SevenNet-0 (machine-learned potential) gives ordered In1.5Al0.5SbTe3 [C2/m] a B0 of 30 GPa.
PET-OMat-S (machine-learned potential) gives HgAl2Se2Te2 [C2] a B0 of 28 GPa.
MACE-MPA-0 (machine-learned potential) predicts that Hf3Rh3Ni2B [P-62m] has a B0 of 189 GPa.
PBEsol predicts that GeTaSi2C3Sn [Cm] has a B0 of 139 GPa.
PBEsol predicts that Sc6Sn2C [Fm-3m] has a B0 of 82 GPa.
PBEsol gives Ti4Ta3VMn2 [Amm2] a B0 of 173 GPa.
PET-OMat-S (machine-learned potential) gives NbZn3Pt4 [I4/mmm] a B0 of 183 GPa.
PET-MAD-S 1.6 (machine-learned potential) gives lithium aluminum telluride [P-3m1] a B0 of 38 GPa.
PET-OMat-S (machine-learned potential) predicts that Co2Ir2Ni [Cm] has a B0 of 202 GPa.
rVV10 predicts that Al2S2BrI [Pmm2] has a B0 of 31 GPa.
PBEsol gives lutetium pyrogermanate [C2/m] a B0 of 137 GPa.
MACE-MPA-0 (machine-learned potential) gives Y2In2AlN5 [R-3m] a B0 of 164 GPa.